Calculated properties

tetragonal MgY2S3(001) surface (I4/mmm), d_slab = 8.2 Å; MACE-MPA-0 (machine-learned potential); surface formation energy: 0.54 J/m²
MAX-phase V2CGe(11-20) surface, d_slab = 7.4 Å; PBEsol; surface formation energy: 2.76 J/m²
monoclinic strontium carbonate (SrCO3) (P21/m), (010) surface plane, d_slab = 5.1 Å; r²SCAN; surface formation energy: 0.76 J/m²
cubic TiPdZn2(110) surface (F-43m), d_slab = 6.5 Å; rMS-RPBEl (remark: doubtful: it includes the strain energy of another functional's geometry); surface formation energy: 1.57 J/m²
tetragonal Zr2FeIn(110) surface (P4/mmm), d_slab = 11.1 Å; HSE06 (remark: doubtful: it includes the strain energy of another functional's geometry); surface formation energy: 1.55 J/m²
monoclinic Zr2PtGe(010) surface (P21/m), d_slab = 5.9 Å; PBEsol; surface formation energy: 1.96 J/m²
monoclinic FePTe(001) surface (P21/c), d_slab = 11.0 Å; MACE-MPA-0 (machine-learned potential); surface formation energy: 0.80 J/m²
rhombohedral YHfN2(11-20) surface (R-3m), d_slab = 4.9 Å; SevenNet-0 (machine-learned potential); surface formation energy: 2.14 J/m²
hexagonal BaCaAs2(11-20) surface (P-6m2), d_slab = 9.5 Å; PET-OMat-S+D3(BJ) (machine-learned potential); surface formation energy: 0.84 J/m²
UCoAl (P-62m), (10-10) surface, 22.3 Å film; SevenNet-l3i5 (machine-learned potential); surface formation energy: 1.51 J/m²
Ba2InO3F (P4/nmm), (100) surface, 6.2 Å film; PBEsol; surface formation energy: 0.77 J/m²
tetragonal LaRuGe(100) surface (P4/nmm), d_slab = 4.3 Å; HISS (remark: doubtful: it includes the strain energy of another functional's geometry); surface formation energy: 1.36 J/m²
tetragonal CeRuSi3(100) surface (I4mm), d_slab = 8.3 Å; r²SCAN; surface formation energy: 1.49 J/m²
hexagonal Y3NiGa3Si2(10-10) surface (P-62m), d_slab = 11.8 Å; HSE06 (remark: doubtful: it includes the strain energy of another functional's geometry); surface formation energy: 1.09 J/m²
hexagonal potassium chromite (KCrO2) (P63/mmc), (11-20) surface plane, d_slab = 7.6 Å; PBEsol (remark: not the ground state); surface formation energy: 1.05 J/m²
YRhGe (Pnma), (110) surface, 5.4 Å film; r2SCAN+SOC (remark: doubtful: it includes the strain energy of another functional's geometry); surface formation energy: 1.70 J/m²